Simulation summary

## bare (100)-oriented Si surface reconstructed into a p(2×2) pattern of tilted dimers, reaction PH3 → PH2* + H*, 1.18 nm² periodic slab model
r2SCAN+rVV10 results
d_TS(P–Si) of the bond formed in the reaction: 2.26 Å
d_TS(H–Si) of the bond formed in the reaction: 1.87 Å
P–H separation at the saddle point for the bond that breaks: 1.72 Å
TS imaginary frequency (lower bound): 933 1/cm
zero-point correction to the activation energy measured from the separated reactants: -0.03 eV